GaSb (space group F-43m) doped with 5.5×10²⁰ cm⁻³ S occupying 3.12% of the Sb sublattice, periodic array of neutral dopants, at the undoped r2SCAN+rVV10 lattice / r²SCAN (remark: not checked against measurements; rough, as the carriers share unlike valleys) / calculated change in the band gap from the dopants' lattice strain alone: 0.031 eV